DFT results

1. Cs<sub>2</sub>NaGdCl<sub>6</sub> double perovskite: HSE06 hybrid DFT calculated E<sub>g</sub>^dir 6.33 eV